Computed values

According to r²SCAN, a (100)-oriented surface of ThCr2Si2-type BaPd2As2 (9.0 Å film) (remark: doubtful: it includes the strain energy of another functional's geometry) has a surface energy of 0.71 J/m².
According to GGA-PBE, a (001) thin film of CaMoO4 (about 8 Å thick) has an electron affinity of 4.23 eV.
At the r2SCAN+rVV10 level, a (11-20)-oriented surface of GaAl2Sb3 [P3m1] (4.3 Å film) (remark: doubtful: it includes the strain energy of another functional's geometry) shows a surface energy of 0.61 J/m².
According to r²SCAN, a (110)-oriented surface of rocksalt LiCl (19.7 Å film) has a mean distance to the nearest neighbour of 2.484 Å, a distance between the film's outermost nuclei of 18.13 Å and a shortest distance between two atoms of 2.363 Å.
According to GGA-PBEsol, Mn substituting for Fe in ScTaFe2 [Fm-3m] (1 in 16) has a lattice constant a of 6.058 Å, a mean distance from the doped site to its 8 nearest neighbours of 2.618 Å and a change in volume per atom of 0.106 %.
At the PW91 level, a (100)-oriented surface of Hg2MgS2Se [I-4m2] (6.3 Å film) (remark: doubtful: it includes the strain energy of another functional's geometry) shows a surface energy of 0.30 J/m².
According to r²SCAN, TiS2 [P63/mmc] (remark: doubtful) has a density of states within about 0.2 eV of the Fermi level of 0.195 states/eV per atom.
According to GGA-PBE, a neutral O vacancy in MgO [Fm-3m] (54-atom cell, Mg-rich) has a formation energy of 1.23 eV.
According to r²SCAN, a (0001)-oriented surface of CoNi2 [P-3m1] (12.0 Å film) has a work function of 4.72 eV.
At the r2SCAN+rVV10 level, Mo2STe3 [P3m1] shows a theoretical widest gap near the Fermi level of 0.270 eV and a theoretical gap between filled and empty levels of 0.270 eV.
According to GGA-PBEsol, the neutral H interstitial in trigonal Se (27-atom cell, from the pure elements) (remark: doubtful) has a formation energy of 0.65 eV.
At the LDA level, the (10-10) surface of hexagonal diamond Si [P63/mmc] (16.7 Å film, hydrogen-capped) shows an electron affinity of 3.80 eV.
At the BLYP level, a (100)-oriented surface of CoNbO4 [C2/m] (11.5 Å film) (remark: doubtful: it includes the strain energy of another functional's geometry) shows a surface energy of 1.23 J/m².
At the LDA level, a 2D sheet of scacchite (MnCl2) [R-3m] (1 layer) (remark: not the ground state) shows an electron affinity of 5.07 eV.
According to MACE-MPA-0 (machine-learned potential), BaSrTi2O6 [P4/mmm] has a volume of 12.7 Å³ per atom.
According to RPBE+D3, a (11-20)-oriented surface of InGaNAs [P3m1] (7.5 Å film) (remark: doubtful: it includes the strain energy of another functional's geometry) has a surface energy of 0.61 J/m².